DFT results

According to PET-OMat-S (machine-learned potential), Ti5Zn2 [C2/m, monoclinic] has a wavenumber of the lowest-lying optical phonon at the Brillouin zone centre (negative if imaginary) of 119.4 cm^-1.

At the DFT-PBEsol level, La2Ir4GaSi3 [P-4m2, tetragonal] shows a wavenumber of the lowest-lying optical phonon at the Brillouin zone centre (negative if imaginary) of 68.26 cm^-1.

According to DFT-PBEsol, CaYIr2Ga [Imm2, orthorhombic] has a wavenumber of the lowest-lying optical phonon at the Brillouin zone centre (negative if imaginary) of 90.84 cm^-1.

According to DFT-PBEsol, Ni4Au3In3 [P2/m, monoclinic] has a wavenumber of the lowest-lying optical phonon at the Brillouin zone centre (negative if imaginary) of 50.26 cm^-1.

According to DFT-PBEsol, ordered Hg0.6Zn0.4S [I-4m2, tetragonal] has a wavenumber of the lowest-lying optical phonon at the Brillouin zone centre (negative if imaginary) of 23.07 cm^-1, an onset of the high-absorption region (α ≥ 10/μm) of 1.951 eV, a spectral reflectance at 589 nm of 28.03 %, an index of refraction at 589 nm of 3.132, an extinction coefficient at 589 nm of 0.577 and an index of refraction at 193 nm of 2.077.

According to SevenNet-0 (machine-learned potential), ZrNbO4 [Pmmm, orthorhombic] has a wavenumber of the lowest-lying optical phonon at the Brillouin zone centre (negative if imaginary) of 27.72 cm^-1.

At the SevenNet-l3i5 (machine-learned potential) level, Fe4CoZn5 [P4/mmm, tetragonal] shows a wavenumber of the lowest-lying optical phonon at the Brillouin zone centre (negative if imaginary) of 48.95 cm^-1.

According to MACE-MPA-0 (machine-learned potential), CrPtAl [P6_3/mmc, hexagonal] (remark: not the ground state) has a wavenumber of the lowest-lying optical phonon at the Brillouin zone centre (negative if imaginary) of 57.97 cm^-1.